Calculated properties

Calculations on monoclinic C20H12F2N4O4 (No. 15) with HSE06+D3(BJ) yield a calculated energy band gap of 2.50 eV.